{"compound": "ligand exchange Ti(CH3CH(CH3)O)4 + SiH2Cl2 → Ti(CH3CH(CH3)O)3Cl + SiH2ClOCH(CH3)2 in the gas phase", "method": "ωB97X-D3(BJ)", "Ti-Cl bond length in the first product (bond formed by the reaction) [Å]": 2.25, "MBO of the newly formed Ti–Cl bond in product 1": 1.00, "Hirshfeld partial charge on the Ti atom of the first product [e]": 0.55, "r(Si–O) for the bond formed in the second product [Å]": 1.63, "MBO(Si–O) for the new bond in the second product": 1.21, "Hirshfeld atomic charge of Si in the second reaction product [e]": 0.40}